DFT results

When the isolated neutral Ge–Y diatomic system (lowest-energy state found, zero impact parameter, as a function of c.m. collision energy) is calculated with scalar-relativistic Hartree-Fock (remark: not checked against measurements), the r_min at 1 eV is 2.143 Å, the r_min at 3 eV is 1.979 Å, the r_min at 10 eV is 1.691 Å, the r_min at 30 eV is 1.411 Å, the r_min at 100 eV is 1.107 Å and the r_min at 300 eV is 0.843 Å.
When the isolated neutral Ge–Zr diatomic system (lowest-energy state found, zero impact parameter, as a function of c.m. collision energy) is calculated with scalar-relativistic ωB97M-V (remark: not checked against measurements), the r_min at 1000 eV is 0.615 Å and the r_min at 3000 eV is 0.4354 Å.
When the isolated neutral Al–Hg diatomic system (lowest-energy state found, zero impact parameter, as a function of c.m. collision energy) is calculated with scalar-relativistic LDA (remark: not checked against measurements), the r_min at 1000 eV is 0.570 Å and the r_min at 3000 eV is 0.3971 Å.
We ran scalar-relativistic PBE0 on an isolated pair of neutral Li and Cu atoms (lowest electronic state found, head-on collision, by centre-of-mass energy) (remark: not checked against measurements) and found that its r_min at 1 eV is 1.466 Å, its r_min at 3 eV is 1.315 Å, its r_min at 10 eV is 1.071 Å, its r_min at 30 eV is 0.845 Å, its r_min at 100 eV is 0.617 Å and its r_min at 300 eV is 0.4232 Å.